{"formula": "additional H adatom on Ni/Si-terminated NiSi(111) already covered with 2.6 H per nm²", "case": "lateral cell area: 1.16 nm²", "xc": "r²SCAN+rVV10//rev-vdW-DF2", "remark": "the same calculation in rev-vdW-DF2 missed its lab check on clean surfaces", "formation energy (against H2(g)) [eV]": -0.32, "change in adsorption energy from the clean surface (positive if weaker) [eV]": 0.43}
{"formula": "F-terminated monoclinic HfO2(001) (7.6 bridging F/nm²)", "case": "F atom (bonded to Mo, and to Hf of the surface; one of 3 alike) of intact adsorbed MoF6, θ = 0.95 nm⁻²", "xc": "PBEsol ΔSCF on r²SCAN+rVV10 geometries", "remark": "its lab check passed, but had no case like this; one of several forms of this termination; the surface is metastable, as it has a lower form; partly dissociated, with a bond stretched by over 18%; at best metastable, as a reacted form is lower", "core-level F 1s binding energy (from the vacuum level of the adsorbate-free surface, calibrated to one measured line) [eV]": 691.00}